amorphous In-Ga-Zn oxide (In:Ga:Zn = 1:2:1), Ga atom (neighbours O at 1.85, 1.89, 1.92, 2.03 and 2.30 Å; nearest metal Ga at 2.92 Å), defect-free, quenched sample 8 | r²SCAN ΔSCF (remark: not checked against measurements; a learned potential made the glass) | Ga 2p core-level binding energy shift relative to the Ga average in the defect-free film 0.27 eV
amorphous Ga2O3, Ga atom (neighbours O at 1.83, 1.86 and 1.87 Å; H at 1.55 Å; nearest metal Ga at 3.04 Å; 1.55 Å from the defect) at an O vacancy with one H 2.9 Å away (charge -1; as H on metal; the missing O was bonded to 3 Ga; the metals nearest to the vacant site are Ga at 1.3 Å, Ga at 1.6 Å, Ga at 2.6 Å, Ga at 3.5 Å and Ga at 3.5 Å) | LAK ΔSCF on r²SCAN geometries (remark: not checked against measurements; a learned potential made the glass; metals trap two of the electrons; without the cell's charged background, about 0.2 eV higher per unit of positive charge) | Ga 2p core-level binding energy shift relative to the Ga average in the defect-free film -0.07 eV